- Ru at the coincidence interface of Cu(111) with Ru(0001), substituting on the most compressed Cu site, one solute atom per 0.72 nm², matched at 13:12 surface cells, rotated by 16.1°, Ru strained by -2.7% and -2.7%: r2SCAN (remark: not checked against measurements; an idealized interface, with no sites tried inside the Ru) E_seg vs. substitutional solute in bulk Cu (E_seg < 0: segregation favored) 0.10 eV
- gas-phase dissociation InMeI2⁻ → InI2 + CH3⁻: ωB97M-V//ωB97X-D3(BJ) (remark: not checked against measurements) energy change on dissociation at 0 K 4.25 eV
- V_O near the a-ZrO2/a-Al2O3 interface, 0.9 Å into the amorphous Al2O3 from interface 1, at a site bonded to 2 Al + 1 Zr: r2SCAN (remark: one site in one model; a metastable level in HSE06; includes a wider rearrangement of the stack; not converged with the cell's size; the same calculation in HSE06 missed its lab check) (+1/0) charge transition level above the a-ZrO2 VBM 3.02 eV
- third transition state in the aqueous cleavage of the Ge-Ge bond of Ge(OH)3-GeH3 (a cluster model of germanium) by F⁻, 3 further explicit waters, etchant at 1 mol/L, associative path; at this point: H transfer: B3LYP-D4/C-PCM interatomic distance r(Ge-Ge) for the bond to the departing group 4.095 Å, unsigned wavenumber of the imaginary mode 1333 cm⁻¹
- w-GaN with a 180° domain wall on (31-40), an IDB* with a kink every 3½ cells, whose step moves those kinks: HSE06 on r2SCAN+rVV10 geometries (remark: not checked against measurements; small changes of the gap are unreliable) computed E_gap (of a single domain, on the supercell's k-mesh) 3.22 eV, computed E_gap (with the walls, on the supercell's k-mesh) 3.23 eV, valence band maximum relative to that of a single domain 0.03 eV, conduction band offset relative to a single domain 0.03 eV
- the reaction Rh(Cp)* → Rh* + (Cp)* on Rh(111) precovered with 7.9 CO per nm², 1.01 nm² cell: RPBE//rev-vdW-DF2 (remark: a lower path may have been missed; DFT didn't follow the whole path) activation energy from the adsorbed reactant 2.85 eV, E_a,rev (from separately adsorbed products) 1.17 eV
- second transition state in the aqueous oxidation of the Si-Sn bond of Si(OH)3-SnH3 (a cluster model of SiGeSn) by H2O2, 3 further explicit waters, etchant at 1 mol/L, multistep oxidation; at this point: Si-Sn breaks and H transfer: ωB97M-V/SMD//B3LYP-D4 Wiberg bond index (WBI) for the Si-Sn bond to the departing group 0.63, q_IAO(central Si) 1.65 e, IAO atomic charge on the departing Sn atom 0.12 e
- gas-phase reaction SiCl3(CH2CH2CH3) + Si(NH2)4 → SiCl2(NH2)(CH2CH2CH3) + SiCl(NH2)3, second reactant: a molecular model of an amino group; surface modeled: silicon nitride: ωB97M-V//ωB97X-D3(BJ) (remark: not checked against measurements) reaction enthalpy ΔH_r (298 K) -15.0 kJ mol⁻¹, free enthalpy of reaction Δ_rG at 100 °C and 1 bar -26.3 kJ mol⁻¹, free enthalpy of reaction Δ_rG at 200 °C and 1 bar -29.3 kJ mol⁻¹, free enthalpy of reaction Δ_rG at 300 °C and 1 bar -32.3 kJ mol⁻¹, free enthalpy of reaction Δ_rG at 400 °C and 1 bar -35.4 kJ mol⁻¹
- a-InGaZnO (In:Ga:Zn = 2:1:2), O atom (bonded to 1 In, 1 Ga and 2 Zn at 1.87 to 2.15 Å), defect-free, quenched sample 4: HSE06 on r2SCAN geometries (remark: such values missed their lab check; a learned potential made the glass) ¹⁷O QCC (C_Q) -1.65 MHz
- corundum (Al2O3), defect pair of a Ge dopant on an Al site and an interstitial H atom, in its lowest form at each charge: HSE06 (remark: not checked against measurements) (−/0) thermodynamic transition level above the valence band edge 5.83 eV, rate of change with pressure of E_T − E_V for the (0/-1) level 37 meV/GPa, pressure coefficient of the (0/-1) transition level relative to the conduction band, as depth below the CBM 15 meV/GPa
- Al in Fm-3m, under a constant hydrostatic pressure of 8 GPa, in tension along [100], other stresses relaxed, stress and strain counted from the hydrostatic state: r2SCAN (remark: past the first instability in r2SCAN) lateral strain ε_lat parallel to [010] at 32.5% axial extension -4.9 %, lateral strain ε_lat parallel to [010] at 35% axial extension -5.1 %, lateral strain ε_lat parallel to [010] at 37.5% axial extension -5.3 %, lateral strain ε_lat parallel to [010] at 40% axial extension -5.4 %, lateral strain ε_lat parallel to [010] at 42.5% axial extension -5.6 %
- InGaZnO4 in the amorphous phase, In atom (bonded to 6 O at 2.11 to 2.41 Å), defect-free, quenched sample 3: HSE06 on r2SCAN geometries (remark: such values missed their lab check, which had only other elements; a learned potential made the glass; the sign means little, as η is near 1) ¹¹⁵In quadrupole coupling C_Q (eQV_zz/h) -234 MHz